DFT results

1. P21/c HfO2 with 12.5% of the cations replaced by La, charge-balanced by O vacancies at 3.12% site concentration, ε_xx = ε_yy = +2% referred to the polar phase's (001) plane, this phase's own lowest-energy orientation, one SQS realization, Hf28La4O62: DFT (PBEsol) (remark: not checked against measurements) mean strain-clamped static permittivity, electronic plus ionic 19.5, clamped out-of-plane static permittivity, with the long and twofold axes both in the film plane 21.7, tr(ε_∞)/3 4.88, smallest principal component of the clamped static dielectric tensor 17.0, middle eigenvalue of the static dielectric tensor at fixed strain 19.7, maximum principal static dielectric constant, strain-clamped 21.7
2. third transition state in the aqueous cleavage of the Si-O bond of Si(CH3)F2-OSiH3 (a cluster model of a low-k organosilicate) by H3PO4, 3 further explicit waters, etchant at 1 mol/L, associative path; at this point: Si-O breaks: B3LYP-D4/C-PCM Si(central)–O(leaving) bond length 2.261 Å, modulus of the imaginary frequency ω_i 102 cm-1